* MgZn₃Sn₂O₈ (Pm): MACE-MPA-0 (machine-learned potential) formation energy -1.8 eV per atom
* Na₄IrO₄ (I4/m): MACE-MPA-0+D3(BJ) (machine-learned potential) formation energy -1.4 eV per atom